Relaxed structures from a DFT study of these cases:
- a regular As-As bond with added NH near the interface of Al2O3 on As-terminated GaAs(001)
- a regular As-As bond near the interface of Al2O3 on As-terminated GaAs(001)

They can include metastable forms and reference structures, such as a clean host or a free molecule. Learned potentials proposed many of the starting structures, and made any amorphous part.

A periodic cell (Al56As56Ga48H5NO78, charge -2), relaxed in r2SCAN:
244
Lattice="11.3358 0 0 0 11.3358 0 -0.0883 -0.3394 31.3893" pbc="T T T"
As 9.637 3.465 0.038
As 3.648 3.551 0.234
As 1.155 6.564 0.257
As 7.519 7.281 0.293
As 0.893 0.401 0.35
H 0.085 5.505 0.474
As 10.325 10.028 0.534
As 4.853 10.144 0.722
As 6.562 0.587 0.903
Ga 8.579 5.273 1.391
Ga 11.184 2.511 1.603
Ga 5.381 2.685 1.734
Ga 2.72 5.28 1.679
Ga 0.045 8.082 1.806
Ga 5.904 8.176 1.869
Ga 2.76 11.023 1.875
Ga 8.586 10.947 2.064
As 7.081 3.969 3.004
As 4.249 6.743 3.05
As 1.331 3.856 3.141
As 9.851 6.682 3.113
As 4.134 1.17 3.276
As 9.95 1.167 3.285
As 1.452 9.493 3.253
As 7.159 9.541 3.438
Ga 5.667 5.334 4.504
Ga 8.431 2.575 4.582
Ga 11.29 5.301 4.558
Ga 2.887 8.079 4.624
Ga 0.015 10.986 4.639
Ga 2.727 2.555 4.682
Ga 8.565 8.052 4.717
Ga 5.625 11.042 4.662
As 7.073 1.12 6.03
As 9.877 3.932 6.034
As 4.244 3.958 6.002
As 1.418 6.685 6.004
As 7.049 6.69 6.05
As 4.245 9.56 6.044
As 1.388 1.073 6.084
As 9.956 9.556 6.058
Ga 5.643 2.53 7.44
Ga 0.046 8.137 7.447
Ga 8.504 10.998 7.449
Ga 11.29 2.498 7.478
Ga 2.835 5.327 7.479
Ga 8.479 5.315 7.489
Ga 5.674 8.155 7.479
Ga 2.833 10.987 7.475
As 4.256 1.091 8.855
As 9.9 1.07 8.899
As 1.405 3.906 8.886
As 7.063 3.9 8.886
As 4.249 6.746 8.902
As 9.93 6.752 8.85
As 1.434 9.552 8.872
As 7.101 9.581 8.882
Ga 2.834 2.479 10.31
Ga 8.47 2.492 10.324
Ga 5.675 5.321 10.329
Ga -0.009 5.352 10.308
Ga 2.845 8.175 10.336
Ga 8.541 8.157 10.31
Ga 0.011 10.958 10.293
Ga 5.681 11.029 10.297
As 1.432 1.024 11.696
As 4.262 3.889 11.727
As 9.867 3.96 11.695
As 7.126 6.735 11.715
As 1.413 6.761 11.735
As 4.27 9.62 11.706
As 9.954 9.557 11.741
As 7.087 1.073 11.757
Ga 11.284 2.47 13.001
Ga 2.846 5.33 13.133
Ga 5.736 8.216 13.082
Ga 5.673 2.495 13.213
Ga 0.025 8.16 13.233
Ga 2.868 10.997 13.206
Ga 8.535 10.976 13.165
Ga 8.489 5.339 13.253
As 1.387 3.814 14.384
As 4.333 6.798 14.449
As 9.925 1.131 14.488
As 4.29 1.065 14.647
As 7.148 9.531 14.563
As 1.476 9.574 14.649
As 7.044 3.916 14.677
As 9.947 6.746 14.674
Ga 0.107 -0.156 15.947
Ga 11.273 5.065 15.91
Ga 2.824 2.569 15.959
Ga 3.029 8.178 16.007
Ga 5.752 10.924 16.03
Ga 8.524 2.465 16.066
Ga 5.567 5.394 16.053
Ga 8.565 8.208 16.166
As 1.983 6.078 16.957
As 9.617 10.172 17.132
As 3.767 4.368 17.394
As 7.054 1.036 17.541
As 1.202 1.473 17.456
As 10.083 3.648 17.468
As 4.682 9.246 17.456
As 7.073 6.735 17.574
H 5.927 2.095 17.653
H 1.729 10.657 18.304
H 1.565 6.358 18.368
Al 8.661 5.23 18.594
N 2.137 0.179 18.682
Al 3.811 10.694 19.13
Al 9.971 9.872 19.42
O 9.744 6.077 19.689
Al 6.274 7.529 19.824
O 10.785 8.35 19.921
O 5.077 0.464 19.971
O 8.323 10.193 20.082
Al 7.112 0.16 20.228
O 8.121 4.353 20.163
O 4.825 6.474 20.173
O 2.016 7.367 20.181
O 2.86 9.605 20.215
Al 1.304 0.713 20.351
O 2.605 2.109 20.351
Al 1.114 8.949 20.392
O 0.083 10.628 20.405
O 5.364 3.415 20.495
O 8.091 1.648 20.592
Al 4.324 1.965 20.606
Al 3.738 7.995 20.555
O 0.107 2.015 20.665
O 0.275 4.631 20.7
O 7.782 7.701 20.732
O 5.401 8.801 20.835
Al 7.112 3.148 20.861
O 2.754 4.68 20.885
Al 9.816 4.754 20.934
Al 1.482 5.893 20.887
Al 9.555 7.409 20.896
Al 1.451 3.319 21.006
Al 4.489 4.987 21.1
Al 9.823 1.682 21.301
Al 7.791 9.242 21.738
O 9.576 3.28 22.095
O 9.536 8.942 22.105
O 7.113 10.948 22.078
O 1.739 0.557 22.208
O 9.687 6.054 22.171
O 0.959 9.014 22.172
O 3.591 7.756 22.331
O 4.358 1.658 22.366
Al 10.876 10.122 22.359
O 10.057 0.399 22.473
O 1.225 6.364 22.594
O 6.891 2.927 22.657
O 4.864 5.085 22.773
Al 5.027 8.757 22.806
O 1.439 3.408 22.927
Al 3.357 0.291 22.962
Al 2.008 7.918 23.031
O 6.792 8.555 23.15
O 4.163 10.195 23.162
Al 8.475 3.055 23.445
Al 1.308 1.737 23.53
Al 5.468 2.321 23.544
Al 7.498 0.133 23.719
Al 1.298 5.028 23.731
Al 9.54 5.906 23.883
O 8.56 1.521 24.22
O 11.178 10.363 24.162
O 5.995 0.814 24.416
O 2.698 1.058 24.449
O 8.503 4.489 24.407
Al 10.001 0.411 24.524
Al 4.64 5.166 24.498
O 8.793 7.355 24.469
O 11.263 1.787 24.584
O 2.722 5.594 24.614
O 8.65 10.404 24.577
O 11.078 5.311 24.658
Al 6.737 7.652 24.719
O 4.95 8.091 24.674
O 2.043 8.567 24.682
O 4.896 3.361 24.799
O 6.334 5.933 25.067
Al 9.107 8.863 25.312
Al 0.766 9.6 25.401
Al 3.642 8.831 25.565
Al 7.522 4.902 25.856
Al 5.531 0.201 26.019
O 4.125 10.472 26.027
Al 2.771 0.54 26.16
O 7.545 8.501 26.225
O 10.715 8.767 26.266
Al -0.029 1.995 26.356
Al 2.729 5.98 26.376
O 10.236 0.572 26.51
O 4.172 5.023 26.464
Al 10.809 5.097 26.452
O 1.623 10.593 26.482
Al 4.727 3.362 26.601
O 9.015 5.618 26.649
O 4.44 1.475 26.762
O 1.707 1.986 26.76
O 6.925 -0.058 26.937
O 6.55 3.772 26.896
O 3.206 7.66 26.875
O 10.607 3.462 27
O 1.11 5.6 26.966
Al 7.692 8.398 27.948
Al 11.1 8.694 28.061
Al 10.316 0.338 28.264
O 3.757 3.131 28.37
Al 8.839 5.656 28.423
Al 1.741 2.384 28.515
O 7.416 6.736 28.483
Al 6.926 0.109 28.644
O 1.04 7.632 28.623
O 9.393 8.582 28.589
Al 4.435 1.387 28.683
O 11.231 1.765 28.742
Al 6.787 3.558 28.675
Al 2.961 7.724 28.664
O 0.124 10.33 28.706
O 10.544 5.497 28.763
O 6.226 1.911 28.944
O 8.44 4.026 28.881
Al 1.039 5.75 28.879
O 5.122 -0.242 29
O 2.65 0.89 29.001
O 2.909 5.907 29.002
O 8.786 0.018 29.103
Al 10.576 3.536 29.067
O 1.094 3.904 29.148
O 7.109 9.52 29.218
O 5.647 4.857 29.339
O 4.832 7.792 29.255
O 2.925 9.429 29.328
Al 1.73 10.75 29.475
Al 3.893 4.487 29.554
Al 6.091 6.562 29.705
Al 4.726 9.54 29.716
Al 8.81 9.718 29.918
H 6.853 0.417 30.837

A periodic cell (Al56As56Ga48H5NO78, charge -2), relaxed in r2SCAN:
244
Lattice="11.3358 0 0 0 11.3358 0 -0.0883 -0.3394 31.3893" pbc="T T T"
As 9.628 3.483 0.07
As 3.639 3.545 0.272
As 1.134 6.551 0.273
As 7.536 7.319 0.299
As 0.873 0.408 0.383
H 0.069 5.497 0.521
As 10.324 10.029 0.554
As 4.857 10.16 0.733
As 6.569 0.6 0.911
Ga 8.585 5.305 1.413
Ga 11.174 2.541 1.639
Ga 2.718 5.294 1.699
Ga 5.39 2.697 1.753
Ga 0.051 8.088 1.821
Ga 5.909 8.197 1.88
Ga 2.764 11.035 1.891
Ga 8.585 10.96 2.078
As 7.084 3.992 3.008
As 9.855 6.703 3.13
As 4.254 6.76 3.052
As 1.333 3.873 3.161
As 4.139 1.186 3.283
As 9.948 1.18 3.298
As 1.455 9.504 3.26
As 7.159 9.559 3.451
Ga 5.668 5.353 4.511
Ga 8.431 2.599 4.589
Ga 11.292 5.321 4.574
Ga 2.894 8.096 4.629
Ga 0.018 10.998 4.646
Ga 2.734 2.569 4.693
Ga 8.569 8.074 4.73
Ga 5.627 11.064 4.672
As 7.073 1.147 6.033
As 4.247 3.978 6.003
As 9.878 3.952 6.036
As 1.423 6.708 6.006
As 7.05 6.711 6.05
As 4.242 9.586 6.04
As 1.394 1.083 6.082
As 9.957 9.579 6.066
Ga 5.646 2.555 7.449
Ga 11.295 2.511 7.468
Ga 2.838 5.346 7.479
Ga 8.484 5.341 7.489
Ga 0.052 8.161 7.45
Ga 5.677 8.189 7.466
Ga 2.832 11.002 7.486
Ga 8.504 11.03 7.454
As 9.938 6.777 8.843
As 4.255 1.111 8.853
As 9.912 1.094 8.893
As 1.406 3.917 8.87
As 7.069 3.931 8.883
As 4.249 6.789 8.879
As 1.431 9.57 8.885
As 7.094 9.61 8.872
Ga 2.825 2.493 10.307
Ga 8.491 2.527 10.314
Ga -0.009 5.354 10.291
Ga 5.685 5.388 10.297
Ga 2.841 8.183 10.342
Ga 8.556 8.204 10.289
Ga 0.006 10.979 10.31
Ga 5.675 11.052 10.3
As 1.402 1.071 11.702
As 7.118 1.092 11.718
As 4.259 3.964 11.661
As 9.876 3.994 11.698
As 1.41 6.745 11.725
As 7.144 6.791 11.691
As 4.239 9.65 11.712
As 9.924 9.598 11.75
Ga 5.754 8.271 13.05
Ga 11.189 2.439 13.057
Ga 5.736 2.605 13.063
Ga 2.831 5.309 13.146
Ga 8.502 5.393 13.235
Ga -0.01 8.14 13.178
Ga 2.818 11.037 13.212
Ga 8.576 11.088 13.227
As 4.331 1.216 14.436
As 1.381 3.772 14.407
As 4.425 6.761 14.4
As 10.085 1 14.621
As 7.109 3.919 14.625
As 1.423 9.5 14.594
As 7.117 9.589 14.573
As 9.959 6.77 14.698
Ga 3.036 8.149 15.8
Ga 5.801 -0.112 15.861
Ga 2.849 2.483 15.934
Ga -0.004 5.088 15.934
Ga 8.639 2.445 15.959
Ga 5.573 5.293 15.99
Ga 8.596 8.308 16.157
Ga 0.565 10.111 16.86
As 2.082 6.087 16.961
As 3.963 10.194 17.104
As 9.539 10.353 17.086
As 2.125 0.622 17.428
As 3.788 4.312 17.366
As 7.082 1.191 17.486
As 10.154 3.632 17.462
As 7.072 6.72 17.492
H 5.969 2.266 17.567
H 2.181 8.786 18.015
N 1.196 8.937 18.201
H 1.695 6.353 18.385
Al 8.702 5.205 18.567
Al 9.887 9.862 19.377
Al 4.24 10.278 19.49
O 9.708 6.081 19.713
Al 6.355 7.386 19.708
O 10.627 8.377 20.009
O 5.046 8.727 20.032
Al 1.074 9.02 20.036
O 5.335 0.301 20.095
O 8.17 4.295 20.124
O 8.266 10.101 20.139
O 2.706 2.001 20.315
O 2.22 7.408 20.261
O 2.658 10.406 20.269
Al 7.198 0.123 20.362
Al 1.485 0.529 20.412
O 5.452 3.23 20.43
O 5.096 6.24 20.438
O -0.033 10.697 20.36
O 8.226 1.569 20.58
Al 4.414 1.778 20.571
O 0.251 1.949 20.61
O 0.332 4.609 20.638
Al 3.908 7.542 20.686
Al 7.219 3.044 20.796
O 2.819 4.65 20.828
Al 1.53 5.877 20.806
O 7.666 7.702 20.831
Al 1.511 3.247 20.941
Al 9.864 4.727 20.914
Al 9.491 7.394 20.94
Al 4.567 4.684 21.124
Al 9.977 1.621 21.258
Al 7.806 9.219 21.872
O 1.011 9.035 21.967
O 9.676 3.234 22.058
O 9.682 6.013 22.181
O 9.509 8.883 22.232
O 7.141 10.906 22.169
O 1.727 0.605 22.305
O 4.394 1.642 22.349
Al 10.9 10.072 22.258
O 3.74 7.712 22.424
O 10.098 0.369 22.484
O 1.29 6.359 22.52
O 6.981 2.885 22.588
O 4.828 4.511 22.849
O 1.458 3.437 22.905
Al 2.01 7.963 22.884
Al 3.357 0.355 23.004
O 4.086 10.209 23.14
O 6.642 8.5 23.195
Al 4.899 8.759 23.284
Al 5.42 2.581 23.442
Al 8.547 3.029 23.398
Al 1.335 1.794 23.568
Al 1.293 5.054 23.696
Al 7.481 0.211 23.784
Al 9.507 5.898 23.895
O 11.177 10.276 24.117
O 8.622 1.528 24.234
Al 10.037 0.364 24.439
O 5.993 0.934 24.403
O 8.478 4.465 24.376
O 2.732 1.129 24.501
O 8.712 7.337 24.481
O -0.057 1.761 24.59
Al 4.579 5.038 24.578
O 11.075 5.338 24.647
O 2.742 5.549 24.6
O 2.022 8.453 24.589
O 8.629 10.405 24.582
Al 6.712 7.632 24.828
O 4.923 3.305 24.948
O 6.27 5.896 25.028
O 4.892 8.176 24.955
Al 9.098 8.864 25.301
Al 0.749 9.478 25.326
Al 7.487 4.857 25.833
Al 3.44 8.981 25.757
Al 5.584 0.336 26.017
O 4.228 10.557 26.019
Al 2.829 0.509 26.172
O 7.551 8.505 26.258
O 10.71 8.723 26.262
O 1.874 10.308 26.336
Al -0.047 1.949 26.355
Al 2.709 6.006 26.366
O 10.293 0.489 26.518
O 4.136 5.028 26.505
Al 10.806 5.076 26.457
O 8.984 5.576 26.619
Al 4.71 3.369 26.72
O 4.437 1.499 26.844
O 1.67 1.825 26.83
O 6.967 0.041 26.948
O 3.11 7.67 26.94
O 10.617 3.43 26.971
O 6.54 3.805 26.962
O 1.109 5.588 26.964
Al 7.706 8.393 27.978
Al 11.107 8.682 28.071
Al 10.318 0.307 28.28
O 3.753 3.14 28.424
Al 8.824 5.63 28.394
O 7.419 6.725 28.489
Al 1.682 2.329 28.569
O 9.401 8.597 28.606
Al 6.929 0.12 28.66
Al 4.426 1.385 28.742
Al 6.793 3.555 28.733
O 10.532 5.483 28.711
O 1.015 7.607 28.671
Al 2.935 7.699 28.734
O 0.189 10.329 28.661
O 11.182 1.755 28.787
O 8.462 4 28.892
Al 1.027 5.724 28.889
O 5.126 -0.25 29.011
O 6.221 1.916 29.002
O 8.792 -0.002 29.128
O 2.645 0.877 29.078
Al 10.536 3.523 29.096
O 2.891 5.892 29.063
O 1.062 3.881 29.151
O 7.098 9.515 29.224
O 4.827 7.778 29.274
O 5.651 4.855 29.39
O 2.925 9.413 29.372
Al 3.89 4.485 29.616
Al 1.734 10.731 29.562
Al 6.097 6.564 29.73
Al 4.74 9.531 29.732
Al 8.793 9.705 29.957
H 6.864 0.419 30.845

A periodic cell (Al56As56Ga48H5NO78, charge -1, net moment 1 μB), relaxed in r2SCAN:
244
Lattice="11.3358 0 0 0 11.3358 0 -0.0883 -0.3394 31.3893" pbc="T T T"
As 9.579 3.445 0.223
As 3.644 3.564 0.277
As 1.17 6.579 0.309
As 7.523 7.308 0.339
As 0.866 0.406 0.399
H 0.099 5.522 0.524
As 10.312 10.029 0.559
As 4.848 10.153 0.736
As 6.556 0.595 0.929
Ga 8.547 5.317 1.492
Ga 11.182 2.508 1.731
Ga 2.722 5.29 1.728
Ga 5.374 2.694 1.768
Ga 0.041 8.083 1.848
Ga 5.887 8.185 1.901
Ga 2.754 11.022 1.907
Ga 8.568 10.946 2.092
As 7.058 3.972 3.061
As 4.241 6.749 3.099
As 1.339 3.867 3.203
As 9.846 6.701 3.172
As 4.126 1.173 3.304
As 1.439 9.498 3.291
As 9.927 1.141 3.353
As 7.14 9.546 3.473
Ga 8.408 2.574 4.629
Ga 5.645 5.333 4.554
Ga 11.276 5.303 4.607
Ga 2.723 2.542 4.726
Ga 2.866 8.079 4.663
Ga -0.001 10.966 4.692
Ga 5.605 11.045 4.694
Ga 8.542 8.061 4.759
As 4.228 3.95 6.049
As 1.373 1.062 6.118
As 7.046 1.119 6.073
As 9.858 3.93 6.071
As 1.397 6.686 6.051
As 7.031 6.69 6.088
As 9.933 9.546 6.112
As 4.218 9.569 6.075
Ga 5.621 2.523 7.49
Ga 11.274 2.489 7.497
Ga 2.814 5.318 7.514
Ga 8.459 5.313 7.523
Ga 0.012 8.118 7.5
Ga 5.646 8.161 7.492
Ga 2.8 10.977 7.517
Ga 8.476 10.997 7.483
As 4.217 1.086 8.899
As 9.885 1.067 8.92
As 1.378 3.891 8.913
As 7.045 3.904 8.925
As 9.896 6.732 8.913
As 4.224 6.76 8.914
As 1.397 9.538 8.918
As 7.066 9.575 8.904
Ga 8.47 2.492 10.338
Ga -0.03 5.313 10.347
Ga 5.655 5.355 10.332
Ga 8.486 8.154 10.341
Ga 11.299 10.945 10.324
Ga 5.632 11 10.314
Ga 2.797 2.48 10.351
Ga 2.803 8.146 10.366
As 1.395 0.996 11.728
As 7.061 1.071 11.724
As 4.216 3.963 11.714
As 4.227 9.584 11.735
As 9.856 3.926 11.768
As 1.385 6.715 11.771
As 7.078 6.748 11.775
As 9.896 9.543 11.775
Ga 11.261 2.389 13.085
Ga 5.695 2.593 13.081
Ga 2.84 5.35 13.23
Ga -0.018 8.121 13.222
Ga 5.593 8.139 13.166
Ga 8.43 10.941 13.169
Ga 2.825 10.958 13.22
Ga 8.488 5.368 13.273
As 4.297 1.181 14.435
As 1.383 3.753 14.438
As 9.741 1.124 14.515
As 7.025 3.953 14.64
As 1.441 9.464 14.614
As 7.022 9.517 14.59
As 9.96 6.745 14.74
As 4.139 6.897 14.657
Ga 5.761 -0.138 15.848
Ga 2.859 2.47 15.937
Ga -0.021 5.019 15.958
Ga 5.483 5.366 15.968
Ga 8.468 2.527 16.073
Ga 8.566 8.304 16.137
Ga 2.565 8.303 16.574
Ga 0.5 10.354 16.696
As 9.483 10.414 17.025
As 2.074 5.868 17.158
As 3.929 10.297 17.178
As 3.868 4.186 17.427
As 2.07 0.692 17.486
As 7 1.154 17.518
As 10.129 3.571 17.486
As 7.083 6.711 17.474
H 5.844 2.185 17.623
H 0.426 8.211 17.833
N 1.165 8.909 17.936
Al 8.72 5.212 18.558
H 1.462 5.806 18.564
Al 9.936 9.938 19.328
Al 4.309 10.311 19.519
O 9.79 6.096 19.639
Al 6.405 7.41 19.682
O 10.702 8.411 19.85
Al 1.186 9.071 19.909
O 5.111 8.756 20.004
O 5.37 0.337 20.134
O 8.212 4.35 20.128
O 2.282 7.454 20.137
O 8.326 10.151 20.094
O 2.647 10.363 20.137
O 0.044 10.717 20.247
O 2.77 2.02 20.28
Al 7.246 0.156 20.371
Al 1.534 0.562 20.355
O 5.516 3.281 20.435
O 5.147 6.271 20.408
O 8.264 1.613 20.567
Al 4.475 1.838 20.577
O 0.308 1.97 20.604
O 0.387 4.62 20.609
Al 3.954 7.572 20.633
Al 1.593 5.905 20.687
Al 7.276 3.095 20.816
O 2.884 4.674 20.785
Al 9.571 7.435 20.841
O 7.739 7.736 20.764
Al 1.575 3.273 20.921
Al 9.925 4.758 20.881
Al 4.622 4.729 21.13
Al 10.024 1.658 21.242
Al 7.87 9.225 21.844
O 1.067 9.043 21.867
O 9.725 3.268 22.04
O 9.729 6.065 22.106
O 9.591 8.886 22.122
O 7.209 10.913 22.15
O 1.833 0.595 22.242
Al 10.972 10.067 22.197
O 10.156 0.349 22.401
O 4.44 1.718 22.35
O 1.373 6.382 22.418
O 3.779 7.742 22.365
O 7.04 2.943 22.6
Al 2.052 7.988 22.822
O 1.529 3.449 22.86
O 4.875 4.568 22.855
Al 3.455 0.383 22.991
O 4.221 10.251 22.978
O 6.698 8.495 23.151
Al 4.954 8.772 23.231
Al 5.478 2.633 23.448
Al 8.614 3.066 23.402
Al 1.415 1.791 23.493
Al 1.362 5.091 23.611
Al 7.518 0.224 23.769
Al 9.553 5.958 23.818
O 11.215 10.241 24.051
O 8.688 1.527 24.17
Al 10.087 0.339 24.351
O 6.037 0.964 24.381
O 8.553 4.519 24.365
O 8.764 7.376 24.449
O 2.783 1.133 24.471
O 0.011 1.687 24.472
O 11.141 5.429 24.531
O 2.073 8.489 24.525
O 8.671 10.404 24.538
Al 4.622 5.077 24.592
O 2.766 5.577 24.584
Al 6.758 7.655 24.806
O 4.929 8.197 24.906
O 4.978 3.341 24.953
O 6.331 5.924 25.038
Al 9.139 8.882 25.308
Al 0.788 9.486 25.29
Al 3.472 8.985 25.727
Al 7.567 4.899 25.842
O 4.257 10.569 25.943
Al 5.605 0.358 25.991
Al 2.856 0.518 26.149
Al -0.01 1.942 26.218
O 10.754 8.752 26.243
Al 10.856 5.064 26.295
O 7.594 8.509 26.253
O 1.91 10.308 26.308
Al 2.709 6.01 26.359
O 10.34 0.493 26.471
O 4.159 5.057 26.488
O 9.08 5.611 26.643
Al 4.759 3.401 26.726
O 10.657 3.43 26.66
O 4.45 1.507 26.82
O 1.668 1.802 26.816
O 6.983 0.044 26.92
O 3.12 7.682 26.913
O 6.601 3.848 26.965
O 1.089 5.608 26.957
Al 7.749 8.389 27.979
Al 11.145 8.731 28.055
Al 10.321 0.375 28.238
O 3.844 3.173 28.403
Al 8.895 5.609 28.419
Al 1.594 2.319 28.549
O 7.485 6.722 28.511
Al 6.94 0.138 28.634
O 9.441 8.637 28.59
O 0.206 10.391 28.646
Al 4.435 1.412 28.724
Al 6.83 3.566 28.739
O 1.025 7.625 28.659
Al 2.946 7.712 28.716
O 11.115 1.849 28.801
O 8.506 3.983 28.934
O 10.552 5.445 28.919
Al 1.03 5.728 28.879
O 5.132 -0.234 28.996
O 6.25 1.921 28.981
O 2.899 5.901 29.036
O 8.804 0.04 29.095
O 2.635 0.921 29.078
O 1.092 3.883 29.201
O 7.133 9.53 29.211
O 4.851 7.791 29.26
Al 10.547 3.573 29.413
O 5.684 4.872 29.397
O 2.935 9.432 29.356
Al 3.916 4.502 29.606
Al 1.75 10.757 29.565
Al 6.13 6.577 29.73
Al 4.749 9.545 29.723
Al 8.83 9.758 29.922
H 6.853 0.412 30.863

A periodic cell (Al56As56Ga48H5NO78), relaxed in r2SCAN:
244
Lattice="11.3358 0 0 0 11.3358 0 -0.0883 -0.3394 31.3893" pbc="T T T"
As 9.63 3.463 0.074
As 3.647 3.523 0.273
As 1.143 6.531 0.281
As 7.548 7.307 0.303
As 0.883 0.399 0.388
H 0.08 5.475 0.534
As 10.336 10.019 0.55
As 4.873 10.149 0.738
As 6.585 0.586 0.918
Ga 8.596 5.288 1.413
Ga 11.188 2.522 1.638
Ga 2.732 5.273 1.703
Ga 5.406 2.682 1.754
Ga 0.062 8.073 1.821
Ga 5.923 8.181 1.886
Ga 2.782 11.02 1.891
Ga 8.602 10.943 2.084
As 7.104 3.97 3.014
As 4.272 6.736 3.06
As 9.873 6.681 3.132
As 1.351 3.85 3.166
As 4.16 1.166 3.287
As 9.971 1.158 3.305
As 1.475 9.484 3.258
As 7.179 9.538 3.458
Ga 5.691 5.328 4.511
Ga 8.453 2.575 4.589
Ga 11.312 5.299 4.572
Ga 2.909 8.073 4.628
Ga 0.046 10.974 4.645
Ga 2.758 2.548 4.693
Ga 8.591 8.048 4.728
Ga 5.647 11.042 4.67
As 7.1 1.117 6.039
As 4.278 3.947 6.013
As 9.904 3.926 6.041
As 1.446 6.679 6.015
As 4.264 9.56 6.044
As 1.426 1.056 6.088
As 7.078 6.681 6.056
As 9.993 9.542 6.067
Ga 8.538 10.989 7.433
Ga -0.008 2.487 7.457
Ga 5.679 2.523 7.451
Ga 2.872 5.32 7.473
Ga 8.512 5.308 7.489
Ga 0.079 8.124 7.462
Ga 5.699 8.156 7.454
Ga 2.864 10.978 7.487
As 4.295 1.079 8.873
As 9.945 1.055 8.878
As 1.443 3.885 8.872
As 7.104 3.896 8.898
As 9.959 6.736 8.869
As 4.287 6.754 8.884
As 1.473 9.537 8.895
As 7.13 9.572 8.86
Ga 2.871 2.479 10.304
Ga 8.535 2.473 10.293
Ga 0.04 5.32 10.288
Ga 5.716 5.349 10.299
Ga 8.543 8.148 10.289
Ga 2.896 8.157 10.342
Ga 0.033 10.947 10.28
Ga 5.732 11.008 10.284
As 1.472 0.995 11.687
As 7.16 1.058 11.733
As 4.291 3.946 11.686
As 9.933 3.916 11.696
As 1.468 6.71 11.72
As 7.157 6.735 11.739
As 9.945 9.55 11.723
As 4.372 9.571 11.72
Ga 0.016 2.438 13.011
Ga 5.772 2.581 13.06
Ga 0.018 8.102 13.114
Ga 2.958 10.971 13.134
Ga 8.535 5.303 13.198
Ga 2.951 5.379 13.181
Ga 5.735 8.118 13.185
Ga 8.556 10.956 13.183
As 4.361 1.193 14.435
As 1.468 3.788 14.384
As 9.936 1.135 14.528
As 1.458 9.519 14.477
As 7.091 3.929 14.643
As 10.018 6.68 14.627
As 4.189 6.948 14.619
As 7.178 9.538 14.676
Ga 0.277 -0.118 15.738
Ga 2.922 2.541 15.918
Ga 0.015 5.005 15.888
Ga 5.525 5.404 15.904
Ga 5.744 11.153 15.875
Ga 8.558 2.512 16.066
Ga 8.69 8.132 16.117
Ga 2.257 8.474 16.578
As 2.059 5.969 17.076
As 10.447 9.649 17.216
As 3.763 10.347 17.162
As 1.919 0.769 17.354
As 3.88 4.313 17.398
As 7.1 1.055 17.509
As 10.17 3.62 17.494
As 7.093 6.712 17.497
H 6.057 2.154 17.701
N 0.761 8.802 17.953
H 0.405 7.855 18.099
H 1.465 5.875 18.489
Al 8.708 5.215 18.594
Al 9.895 9.927 19.503
Al 4.198 10.339 19.508
O 9.713 6.122 19.72
Al 6.338 7.442 19.694
O 10.649 8.401 20.046
O 5.007 8.779 19.977
O 8.255 10.173 20.037
O 5.293 0.352 20.118
O 8.175 4.33 20.14
Al 1.072 9.092 20.057
O 2.519 10.388 20.126
O 2.17 7.489 20.162
O 2.685 2.01 20.28
O -0.033 10.734 20.346
Al 7.179 0.164 20.369
O 5.446 3.291 20.44
O 5.07 6.3 20.411
Al 1.436 0.583 20.451
O 8.2 1.616 20.594
Al 4.398 1.849 20.594
O 0.226 1.988 20.639
O 0.314 4.638 20.646
Al 3.867 7.595 20.643
Al 7.208 3.099 20.835
O 2.809 4.697 20.805
Al 1.509 5.925 20.756
O 7.652 7.77 20.816
Al 9.856 4.768 20.947
Al 1.501 3.288 20.958
Al 9.477 7.426 20.96
Al 4.556 4.751 21.14
Al 9.95 1.676 21.303
Al 7.769 9.223 21.93
O 1.002 9.085 21.977
O 9.655 3.281 22.089
O 9.652 6.06 22.195
O 9.491 8.936 22.206
O 7.16 10.923 22.153
O 1.744 0.632 22.3
Al 10.892 10.102 22.335
O 4.362 1.728 22.362
O 3.696 7.755 22.38
O 10.098 0.395 22.488
O 1.282 6.397 22.481
O 6.972 2.935 22.613
O 1.458 3.466 22.897
O 4.82 4.586 22.857
Al 1.984 7.993 22.901
O 4.139 10.266 22.94
Al 3.379 0.402 23.027
O 6.609 8.519 23.197
Al 4.861 8.793 23.265
Al 8.534 3.073 23.441
Al 5.416 2.621 23.464
Al 1.329 1.822 23.579
Al 1.282 5.098 23.684
Al 7.479 0.236 23.785
Al 9.486 5.944 23.919
O 11.173 10.314 24.148
O 8.614 1.552 24.237
O 5.98 0.96 24.383
O 8.458 4.514 24.4
Al 10.027 0.398 24.503
O 2.722 1.143 24.506
O 8.695 7.393 24.479
O -0.063 1.794 24.598
Al 4.56 5.08 24.598
O 11.065 5.385 24.636
O 2.72 5.605 24.597
O 2.009 8.507 24.59
O 8.617 10.422 24.581
Al 6.672 7.671 24.848
O 4.847 8.216 24.932
O 4.901 3.34 24.953
O 6.25 5.939 25.052
Al 9.069 8.891 25.349
Al 0.735 9.51 25.368
Al 3.414 9.012 25.787
Al 7.47 4.906 25.866
O 4.222 10.591 25.948
Al 5.578 0.368 26.012
Al 2.827 0.541 26.186
O 7.515 8.531 26.277
O 10.693 8.751 26.283
Al -0.052 1.982 26.377
Al 2.686 6.032 26.38
O 1.885 10.325 26.363
O 10.286 0.505 26.498
O 4.113 5.054 26.5
Al 10.794 5.109 26.458
O 8.979 5.628 26.632
Al 4.693 3.396 26.732
O 4.428 1.518 26.842
O 1.671 1.857 26.82
O 6.962 0.063 26.935
O 10.592 3.464 26.949
O 6.523 3.833 26.969
O 1.089 5.617 26.971
O 3.097 7.692 26.952
Al 7.68 8.397 28
Al 11.091 8.687 28.103
Al 10.307 0.315 28.271
O 3.737 3.155 28.423
Al 8.819 5.651 28.414
O 7.398 6.728 28.494
Al 1.686 2.351 28.565
O 9.38 8.602 28.616
Al 6.919 0.136 28.653
O 11.17 1.775 28.738
Al 6.787 3.568 28.742
O 10.524 5.496 28.734
O 1.007 7.62 28.691
O 0.178 10.343 28.658
Al 4.419 1.399 28.752
Al 2.931 7.71 28.754
O 8.458 4.012 28.89
Al 1.017 5.737 28.911
O 5.116 -0.24 28.996
O 6.213 1.927 28.998
O 8.782 0.006 29.115
O 2.635 0.888 29.064
Al 10.522 3.54 29.109
O 2.884 5.899 29.064
O 1.05 3.89 29.153
O 7.08 9.531 29.235
O 4.822 7.784 29.281
O 5.639 4.859 29.4
O 2.927 9.427 29.375
Al 3.879 4.492 29.63
Al 1.732 10.74 29.561
Al 6.085 6.565 29.746
Al 4.747 9.541 29.734
Al 8.779 9.722 29.967
H 6.878 0.406 30.85
